Within r2SCAN+rVV10, m-phase HfO₂ (P21/c) containing strontium at 3.12% and niobium at 6.25% of all cations (zero pressure, one Hf₂₉Nb₂SrO₆₄ SQS) (remark: not checked against measurements) is found to have a computed VBM–CBM gap (counting any defect levels) of 3.47 eV.

the homogeneous gas reaction in which BCl(CH₂CH₃)₂ and Zn(C₂H₅)₂ swap ligands to yield B(CH₂CH₃)₃ and Zn(C₂H₅)Cl was studied in ωB97X-D3(BJ), where its entropy of reaction at 298 K and 1 bar equals -20.6 J/(mol K) and its vibrational zero-point term in ΔrH equals 2.6 kJ/mol.

the reaction Ir(MeCp)(chd)* + O* → Ir(cyclo[CH2CHCHCHCHCH])(MeCp)* + OH* on Ir(211) precovered with 7.7 O per nm² (1.82 nm² cell, chd: 1,3-cyclohexadiene) was studied in r2SCAN+rVV10//rev-vdW-DF2 (remark: the same calculation in rev-vdW-DF2 missed its lab check on clean surfaces' barriers; an adsorbate's ring lies on the surface, and has nearly left its metal; an adsorbed state may be short-lived; the barrier may be far too high, as the path may not begin at the reactant's lowest pose), where its activation energy Ea (reference: reactants adsorbed separately) equals 1.12 eV.

A Zn atom (bonded to 5 O; to 4 O without the defect; 2.45 Å from the defect) at interstitial H (charge -1; as a hydroxyl; nearest metals Zn at 2.5 Å, Ga at 2.5 Å, Ga at 2.5 Å, Ga at 2.6 Å and Ga at 2.8 Å) in amorphous Ga-Zn oxide (Ga:Zn = 5:1) was studied in HSE06 on r2SCAN geometries (remark: such values missed their lab check; a learned potential made the glass; metals trap two of the electrons; includes a lasting rearrangement of the glass), where its ⁶⁷Zn quadrupolar coupling constant C_Q equals -19.3 MHz.

The reaction Si-Si + H2 → Si-H + H-Si of one molecule with one Si-Si bond in non-crystalline SiOₓ of composition x = 1.5 (Si₄₄O₆₆ cell) (representative 2.34 Å Si–Si bond, attacked Si with 2 O + 2 Si neighbours, leaving Si with 4 Si at 96°, 97°, 104° to the bond) was studied in PBE0-D3(BJ) on r2SCAN+rVV10 geometries (remark: the glass is a bond-switching model), where its computed Eg (Γ point, unreacted cell without the molecule) equals 5.01 eV, its computed Γ-point band gap of the supercell in the pre-reaction complex equals 5.02 eV, its computed E_LUMO − E_HOMO at Γ for the TS cell equals 4.24 eV and its computed Eg(Γ) of the product cell equals 5.03 eV.

Within DFT-r2SCAN, an O atom (bonded to 2 In and 1 Zn; 3.93 Å from the defect) at an O vacancy holding one H (charge -1; as H on metal; the missing O was bonded to 4 In; nearest metals In at 2.0 Å, In at 2.5 Å, In at 2.5 Å, Ga at 2.7 Å and In at 3.2 Å) in amorphous 10:1:1 indium-gallium-zinc oxide (remark: such values missed their lab check; a learned potential made the glass; it may ionize in a larger cell; metals trap two of the electrons, and in HSE06 such forms are almost never as stable as charge +1; includes a lasting rearrangement of the glass) is found to have an oxygen-17 quadrupolar coupling C_Q of 2.69 MHz and a quadrupolar asymmetry parameter ηQ of 0.24.

A Ga atom (bonded to 4 O; to 5 O without the defect; 2.15 Å from the defect) at interstitial H (charge -1; as a hydroxyl; nearest metals Ga at 2.2 Å, Ga at 2.2 Å, Zn at 2.4 Å, Ga at 2.9 Å and Ga at 3.1 Å) in amorphous Ga-Zn oxide (Ga:Zn = 2:1) was studied in DFT-r2SCAN (remark: such values missed their lab check; a learned potential made the glass; metals trap two of the electrons), where its C_Q(⁷¹Ga) equals -10.0 MHz and its quadrupolar asymmetry parameter ηQ equals 0.68.

Substitutional Mn on the Ge site in rutile GeO₂ (charge 0, spin 3/2, about D2h symmetry, nucleus: Mn with 6 O at 1.88 to 1.91 Å, part of the defect and with the most spin) was studied in DD-PBE0 on HSE06 geometries (remark: transition-metal guests' couplings missed their lab check; the orbital term is left out, and may be large), where its ⁵⁵Mn Fermi contact parameter equals -125 MHz and its A_aniso(⁵⁵Mn) (A∥ = A_iso + 2A_aniso) equals 5.38 MHz.

A Cl atom (bonded to W, and to 3 Mo of the surface; one of 2 alike) of intact adsorbed WOCl4 on adsorbate-free Mo (110) facet (areal coverage of 0.89 per square nanometer) was studied in PBEsol ΔSCF on r2SCAN+rVV10 geometries (remark: not checked against measurements; partly dissociated, with a bond stretched by over 18%; at best metastable, as a reacted form is lower), where its BE(Cl 2p3/2) + Φ(adsorbate-free surface) − BE(Cl 2p3/2, Cl bonded to W in WOCl₄ gas) equals -1.75 eV.

A C atom (in C7H11NZr; bonded to 3 H and N; one of 2 alike) of the adsorbed product of the step O-H* + O-Zr(C5H5)(NMe2)2* → (O)2Zr(C5H5)(NMe2)* + HNMe2 (earlier: ZrCp(NMe2)3 binds at O-H and loses NMe2 as HNMe2) on hydroxyl-terminated α-Al₂O₃(0001) at a bridging OH coverage of 15.3 nm⁻² (areal coverage of 0.73 per square nanometer) was studied in r2SCAN+rVV10 (remark: the product may have lower forms), where its minimum C–H bond length equals 1.09 Å, its maximum bond distance r_max(C–H) equals 1.10 Å, its bonded C–N distance equals 1.45 Å and its vertical distance above the highest heavy atom of the adsorbate-free surface equals 2.9 Å.

Within DFT-r2SCAN, cleavage along a (111) plane doped with As at Si sites in Co1 Si2 (Fm3̄m) (fluorite lattice, As sheet at 2.05 per nm² = 1 per 4 2D primitive cells, neutral cell, interplanar spacing at the cut 1.53 Å, Si termination on both cleaved faces) is found to have an unrelaxed separation energy at an opening displacement of 0.25 Å of 0.386 J m-2, an unrelaxed separation energy at an opening displacement of 0.4 Å of 0.783 J m-2, an unrelaxed separation energy at an opening displacement of 0.45 Å of 0.919 J m-2, an unrelaxed separation energy at an opening displacement of 0.65 Å of 1.441 J m-2, an unrelaxed separation energy at an opening displacement of 0.9 Å of 1.990 J m-2 and an unrelaxed separation energy at an opening displacement of 1.4 Å of 2.623 J m-2.

Within PBEsol on HSE06 geometries, Ba on Hf's site next to W on Hf's site in monoclinic HfO2 (P21/c) (charge -1, spin 1/2, about C1 symmetry, nucleus: Ba with 8 O at 2.36 to 3.36 Å, part of the defect, 3.69 Å from the atom with the most spin) is found to have a ¹³⁷Ba nuclear quadrupole coupling constant of 110 MHz and a spin density integrated over the atom's Voronoi cell of -0.001 electrons.

the gas-phase dissociation SeMe(OSiMe3) → Se(OSiMe3) + CH3 was studied in ωB97M-V//ωB97X-D3(BJ) (remark: not checked against measurements), where its bond cleavage energy at 0 K equals 2.55 eV.

An O atom (bonded to 2 In and 1 Ga; 2.67 Å from the defect) at an O vacancy (charge +2; the missing O was bonded to 2 In and 1 Ga; nearest metals In at 2.2 Å, Ga at 2.8 Å, In at 3.0 Å, Zn at 3.2 Å and Ga at 3.3 Å) in amorphous 1:3:2 indium-gallium-zinc oxide was studied in DFT-r2SCAN (remark: not checked against measurements; a learned potential made the glass; without the cell's charged background, about 0.2 eV higher per unit of positive charge; with the core hole its sign may differ), where its initial-state ΔBE(O 1s) vs. the O mean in the defect-free film equals -0.23 eV and its change in the atom's initial-state O 1s binding energy on introducing the defect equals 0.35 eV.

Within r2SCAN+rVV10, the reaction SiH2Cl2 → SiH2Cl* + Cl* (dissociative adsorption) on bare TiN(100) (1.16 nm² cell) (remark: not checked against measurements) is found to have an adsorption energy before reaction (negative if bound) of -1.80 eV.

The etch step (*C)2(*CH)CH + HCl(g) → (*C)2CHCl + *CH2 (HCl breaking the C-C dimer bond) on diamond(100)-(2×1), with one H on each dimer atom (in-plane cell area of 1.01 nm²) was studied in r2SCAN+rVV10 (remark: the saddle covers only a later part of the step; so low a frequency is only rough), where its lower limit on the imaginary-mode frequency νi at the saddle point equals 113 cm^-1.

Within ωB97M-V//r2SCAN+rVV10 with a CCSD(T) cluster correction, the reaction O-H* + AlMe3 → O-AlMe2* + CH4 (first ligand exchange) on α-quartz SiO₂(0001) with 9.7 geminal silanol groups per nm² (surface supercell of 1.44 nm²) (remark: not checked against measurements) is found to have an adsorption energy before reaction (negative if bound) of -1.00 eV, a reaction energy from separated reactants to separated products of -1.99 eV, a ΔE_rxn from the separated reactants to the adsorbed products, prior to desorption of -2.19 eV and a desorption energy of the gaseous product of 0.19 eV.

Within harmonic transition-state theory on rev-vdW-DF2, the fragmentation of surface-bound SiClN(CH₃)₂ into N(CH₃)₂ and SiCl adsorbates on NiSi(010) (Ni and Si in the terminating layer, unit cell edges b < a < c) (remark: this method missed its lab check on barriers) is found to have a lg(k_fwd/s⁻¹) at 200 °C of 10.3, a lg(k_fwd/s⁻¹) at 300 °C of 10.9, a lg(k_fwd/s⁻¹) at 400 °C of 11.2 and a log10 of the reverse rate constant in s⁻¹ at 300 °C, per site at unit coverages of 11.4.

Within PBEsol on r2SCAN geometries, a single Ge impurity in hydrogenated a-SiC with 42% H (defect charge +2, EF at mid-gap, mean over cells (lowest-energy site in each)) (remark: not checked against measurements; the glass is a bond-switching model; charge or spin leaves the guest in some cells) is found to have a solution energy with respect to elemental bulk Ge of 3.82 eV and a solution energy (atomic Ge reference) of -0.33 eV.

Within LAK on r2SCAN geometries, an In atom (bonded to 5 O; 3.46 Å from the defect) at interstitial H (charge -1; as H on metal; nearest metals Ga at 1.6 Å, Zn at 2.7 Å, Ga at 3.1 Å, Ga at 3.2 Å and Zn at 3.3 Å) in amorphous 1:4:1 indium-gallium-zinc oxide (remark: such values missed their lab check, which had only other elements; a learned potential made the glass; usually not the lowest form at this charge) is found to have a ¹¹⁵In quadrupole coupling C_Q (eQV_zz/h) of -250 MHz.

Within RPBE on r2SCAN geometries, Li on Nb's site in NbC (Fm-3m) (remark: not checked against measurements; the ideal crystal is unstable in this method; may not be converged with the cell's size) is found to have a defect formation energy of dissolved Li, chemical potentials fixed by bulk Li and bulk Nb of 1.98 eV.

Within binary-encounter-Bethe (BEB) theory on G0W0 levels//ωB97X-D3(BJ), gaseous GaMe2(nPr) (name: dimethyl(propyl)gallium) (remark: not checked against measurements) is found to have a σ_ion (total, electron impact, 70 eV) of 18.9 Å², a σ_ion (total, electron impact, 100 eV) of 18.3 Å², a σ_ion (total, electron impact, 200 eV) of 14.6 Å², a σ_ion (total, electron impact, 500 eV) of 8.72 Å² and a σ_ion (total, electron impact, 1000 eV) of 5.38 Å².

Within r2SCAN+rVV10, the band of the rock of CH3 bonded to N (mixed with the antisymmetric N-C stretch of CH3 bonded to N; the 3rd highest in wavenumber of 3 such; 2 modes per cell) at the reacting site before the step NMe2* + H* → HNMe2 (earlier: HNMe2 dissociates at a bond to H) on bare (0001)-oriented Ru (simulation cell of 1.0 nm²) (remark: such values missed their lab check in r2SCAN+rVV10) is found to have a harmonic frequency ω of the band's lowest-frequency mode of 1040 cm^-1 and a ν̃_harm of the band's highest-wavenumber component of 1065 cm^-1.

Within r2SCAN+rVV10 on r2SCAN geometries, one impact of a neutral 25 eV Ar atom on unterminated amorphous InGaZnO₄ (impacting along the normal, with in-plane distances of 1.57 Å from Ga (1.9 Å below the surface top) and 1.76 Å from O (2.2 Å below the surface top), at 0 K) (remark: not checked against measurements; one trajectory, not a mean; a learned potential made the glass) is found to have a lasting energy change of the relaxed slab holding the Ar and whatever left it, at rest, relative to the untouched slab and the free projectile of 1.69 eV.